According to LDA, the (110) facet of YMn₄Si₂ in Cmmm (14.7 Å film) (remark: doubtful: it includes the strain energy of another functional's geometry) has a surface energy σ of 2.81 J/m2.

According to BLYP, the (110) surface of Zr2Ta2Rh in I4/mmm (9.4 Å film) (remark: doubtful: it includes the strain energy of another functional's geometry) has a surface energy σ of 1.43 J/m2.

According to TM, the (110) facet of YPtPdIn in F4̄3m (11.8 Å film) (remark: doubtful: it includes the strain energy of another functional's geometry) has a surface energy σ of 1.34 J/m2.

According to PBEsol, the (0001) surface of Fe6ZrGe4 in R-3m (19.7 Å film) (remark: not the ground state) has a surface energy σ of 1.73 J/m2.

At the r2SCAN+SOC level, the (110) surface of MgAgSn in F-43m (18.2 Å film) (remark: doubtful: it includes the strain energy of another functional's geometry) shows a surface energy σ of 0.84 J/m2.

According to vdW-DF, the (100) surface of BaNiZnAs2 in I-4m2 (4.1 Å film) (remark: doubtful: it includes the strain energy of another functional's geometry) has a surface energy σ of 0.67 J/m2.

According to HISS+SOC, the (110) facet of ScTiIrNi in F4̄3m (4.4 Å film) (remark: doubtful: it includes the strain energy of another functional's geometry) has a surface energy σ of 1.57 J/m2.

According to r2SCAN+SOC, the (001) surface of La3Pt4Ge2 in C2/m (16.5 Å film) (remark: doubtful: it includes the strain energy of another functional's geometry) has a surface energy σ of 0.91 J/m2.

At the PBEsol level, the (112̄0) facet of SrAgBi in P6₃mc (7.3 Å film) shows a surface energy σ of 0.69 J/m2.

At the HSE06 level, the (001) surface of NaVF4 in P21/c (7.3 Å film) shows a surface energy σ of 0.51 J/m2.

At the EAM (force field) level, the (100) facet of FePtPdNi in I4̄m2 (7.6 Å film) shows a surface energy σ of 2.11 J/m2.

At the LAK level, the (110) facet of LiCaCoH₆ in F4̄3m (9.4 Å film) (remark: doubtful: it includes the strain energy of another functional's geometry) shows a surface energy σ of 0.62 J/m2.

At the r2SCAN+D4 level, the (100) facet of CaLa₂ThN₄ in I4/mmm (12.8 Å film) shows a surface energy σ of 0.85 J/m2.

At the r2SCAN+D3(BJ) level, the (112̄0) facet of MgBeZnTe₃ in P3m1 (8.5 Å film) (remark: doubtful: it includes the strain energy of another functional's geometry) shows a surface energy σ of 0.41 J/m2.

At the HSE06 level, the (112̄0) facet of PdAg in P6̄m2 (4.2 Å film) (remark: doubtful: it includes the strain energy of another functional's geometry) shows a surface energy σ of 1.22 J/m2.

According to HSE06, the (110) surface of Pb4SnSe5 in C2/m (8.1 Å film) has a surface energy σ of 0.32 J/m2.

At the rVV10 level, the (010) facet of InGaS₂ in P2₁/m (11.0 Å film) (remark: doubtful: it includes the strain energy of another functional's geometry) shows a surface energy σ of 0.33 J/m2.

According to PBEsol, the (010) facet of Sr₃Pd₂Sn₃ in C2/m (7.0 Å film) has a surface energy σ of 1.04 J/m2.

At the LDA level, the (101) surface of TiNi4Al5 in P4/mmm (11.2 Å film) (remark: doubtful: it includes the strain energy of another functional's geometry) shows a surface energy σ of 2.54 J/m2.

At the SevenNet-0 (machine-learned potential) level, the (112̄0) facet of BaPtAl₂ in R3m (10.9 Å film) shows a surface energy σ of 0.68 J/m2.

According to LDA, the (111) facet of Ir₃Rh in Pm3̄m (13.2 Å film) (remark: doubtful: it includes the strain energy of another functional's geometry) has a surface energy σ of 3.12 J/m2.

According to PBEsol+SOC, the (110) surface of TiCoNiCu in P4mm (6.3 Å film) has a surface energy σ of 2.18 J/m2.

At the HISS level, the (100) facet of CsCdAs in P4/nmm (11.5 Å film) (remark: doubtful: it includes the strain energy of another functional's geometry) shows a surface energy σ of 0.38 J/m2.

According to r2SCAN, the (112̄0) facet of Ni₂AuSn₄ in R3̄m (10.5 Å film) has a surface energy σ of 0.89 J/m2.

At the PBEsol level, the (110) facet of TiMoSn in I4/mmm (6.7 Å film) shows a surface energy σ of 1.75 J/m2.

At the PBEsol level, the (100) facet of BaCuSF in P4/nmm (8.1 Å film) shows a surface energy σ of 0.47 J/m2.

At the r2SCAN level, the (100) facet of Pb₄SnS₅ in I4/m (13.9 Å film) shows a surface energy σ of 0.31 J/m2.

At the vdW-DF3-opt2 level, the (10-10) surface of PbAl2ZrO6 in P-3m1 (9.0 Å film) (remark: doubtful: it includes the strain energy of another functional's geometry) shows a surface energy σ of 0.32 J/m2.

According to LDA, the (110) facet of Y₂CuGa in Fm3̄m (7.4 Å film) (remark: doubtful: it includes the strain energy of another functional's geometry) has a surface energy σ of 1.23 J/m2.

At the r2SCAN level, the (0001) facet of IrPt₃Sb₈ in R3̄ (7.5 Å film) shows a surface energy σ of 1.14 J/m2.

According to PBEsol, the (010) facet of CoIn₂ in Fddd (7.0 Å film) has a surface energy σ of 1.11 J/m2.

According to r2SCAN, the (100) facet of ZrTiSb₂ in P2₁ (11.0 Å film) has a surface energy σ of 1.11 J/m2.